DFT results

With r²SCAN+rVV10, we obtain for the tetragonal (P42/nmc) phase of Hf0.5Zr0.5O2 doped with Ba on 3.12% of cation sites, with 1.56% of the O sites vacant for charge compensation (relaxed lattice parameters and positions (zero stress), one Zr16Hf15BaO63 SQS, no configurational averaging) (remark: the tetragonal cell is distorted, and is tetragonal only on average) a mass density ρ of 8.147 g/cc and an effective polar optical phonon frequency of 251 1/cm.
Calculations on HfO2 (Pca2₁) doped with Sn at 6.25% of the cation sublattice ((111) thin film under 0% biaxial strain, one quasirandom Hf30Sn2O64 supercell) with r²SCAN+rVV10 yield a mass density ρ of 10.372 g/cc and an effective polar optical phonon frequency of 310 1/cm.
With r²SCAN+rVV10, we obtain for titanium-doped tetragonal-phase HfO2 (P42/nmc), doping level 6.25% of cation sites (epitaxially strained to the (001) plane of the polar phase at -2% biaxial strain, in its own lowest-energy orientation, single Hf30Ti2O64 SQS) (remark: the tetragonal cell is distorted, and is tetragonal only on average) a mass density ρ of 10.244 g/cc and an effective polar optical phonon frequency of 263 1/cm.
With PBEsol, we obtain for randomly distributed substitutional P on Cu sites in Cu [Fm-3m, #225] (c = 12.0/100 per lattice site) a ρ_calc of 8.62 g/cc and a ΔV/V0 vs. the defect-free crystal with equal site count (uncertainty ≥ 0.5 percentage points) of 2.0 %.